formula; symmetry; system; experimental value; functional; remark; result
Sc6N5; C2/m; (110) surface, 9.1 Å film; -; hybrid DFT (HSE06); doubtful: it includes the strain energy of another functional's geometry; surface energy 2.2 J/m2
La5Si3O; Fmmm; neutral La vacancy (17-fold site), 36-atom cell, from the pure elements; -; DFT (PBEsol); -; defect formation energy 2.3 eV
tetragonal Al₂ZnSe₄; I-42m, no. 121; -; Al2ZnSe4 (I-4): band gap 3.5 eV (single crystal, 298 K); hybrid DFT (HSE06); -; "calculated widest gap near the Fermi level 3.091 eV; calculated gap between filled and empty levels 3.091 eV"
triclinic MnRbO₂; P-1, no. 2; neutral Vac_O defect (site 4 of 6), 24-site supercell, all Δμ = 0 relative to the elemental phases; -; hybrid DFT (HSE06); "not the ground state; doubtful: the run may have ended in a false, metastable or unconverged electronic or spin state"; defect formation energy 4.3 eV
monoclinic Hf₂SSe₃; P2/m, no. 10; -; -; PET-OMat-S+D3(BJ) (machine-learned potential); without LO-TO splitting; top optical phonon 293 cm-1
NaMg2AlSe4; I-42m; (100) surface, 9.4 Å film; -; hybrid DFT (HSE06); -; calculated smallest direct gap 2.583 eV
Ca2Pd9Bi; P4/mmm; neutral Pd vacancy (site 2 of 4), 24-atom cell; -; hybrid DFT (HSE06); -; density of states within about 0.4 eV of the Fermi level 0.320 states/eV per atom
Na3NpO4; Fmmm; -; -; hybrid DFT (HSE06); -; "net spin moment of the cell 8 μB; largest spin moment on one atom 1.756 μB"
Mo3WSe4S4; Cm; -; -; GFN1-xTB (tight binding); doubtful: it includes the strain energy of another functional's geometry; energy of mixing from Mo3WS8 and Mo3WSe8 in the Imm2 structure -21.31 meV/atom
monoclinic MoWLa₂C₃ (0 1 0); Cm, no. 8; film thickness 8.5 Å; -; rev-vdW-DF2; doubtful: it includes the strain energy of another functional's geometry; surface energy 1.8 J/m2
hexagonal AlCu₂Hf (10-10); P6₃/mmc, no. 194; film thickness 3.6 Å; -; rev-vdW-DF2; -; density of states within about 0.2 eV of the Fermi level 0.844 states/eV per atom
monoclinic In₅As₂Sb₃ (0 1 0); Cm, no. 8; film thickness 6.7 Å; -; EV93; -; ionization energy 4.4 eV
Sr2IrNiO6; I4/m; -; -; DFT (LDA); -; calculated band gap 0.0 eV
monoclinic Zr₆CN₃; C2, no. 5; -; -; DFT (r2SCAN); -; bulk modulus 183 GPa
Hf2Co6B; Fm-3m; (111) surface, 4.3 Å film; -; DFT (r2SCAN); -; "density of states within about 0.2 eV of the Fermi level 0.801 states/eV per atom; spin polarisation near the Fermi level -61.47 %; largest spin moment on one atom 1.189 μB"
rhombohedral ZnNi₄O₈; R-3m, no. 166; Cu_Ni defect (site 1 of 2), 1/8 substitution; -; DFT (r2SCAN); "not the ground state; doubtful"; "lattice constant a 5.652 Å; lattice constant c 14.75 Å; mean distance from the doped site to its 6 nearest neighbours 2.016 Å; change in volume per atom 0.014 %"
cubic InCu₆O₈; Fm-3m, no. 225; C_O defect, 12.5% C-doped; -; DFT (r2SCAN); -; density of states within about 0.4 eV of the Fermi level 0.387 states/eV per atom
US2O9; P-1; -; -; hybrid DFT (HSE06); -; "calculated widest gap near the Fermi level 4.727 eV; calculated gap between filled and empty levels 4.727 eV"
orthorhombic InCu₂Ca₅; Fmmm, no. 69; neutral In_Ca defect (14-fold site), 32-site supercell, all Δμ = 0 relative to the elemental phases; -; vdW-DF2; doubtful: it includes the strain energy of another functional's geometry; defect formation energy -0.2 eV
BaSn2O3; Pnna; neutral Sn vacancy, 24-atom cell; -; TM; doubtful; "net spin moment of the cell 0.333 μB; largest spin moment on one atom 0.079 μB"
CaFe2Si2; I4/mmm; (101) surface, 10.8 Å film; -; HSE12s; doubtful: it includes the strain energy of another functional's geometry; surface energy 1.5 J/m2
orthorhombic Ga₄PdRh₃Y₂; C222, no. 21; La_Y defect, 1/6 substitution; -; DFT (PBEsol); -; "lattice constant a 5.865 Å; lattice constant b 5.888 Å; lattice constant c 10.21 Å; mean distance from the doped site to its 16 nearest neighbours 3.268 Å; change in volume per atom 0.809 %"
θ-TaN; -; -; -; LAK; -; density of states within about 0.4 eV of the Fermi level 0.031 states/eV per atom
Ge11Si5; Cm; neutral Ge vacancy (site 8 of 11), 48-atom cell; -; DFT (r2SCAN); doubtful; "net spin moment of the cell 0.222 μB; largest spin moment on one atom 0.046 μB"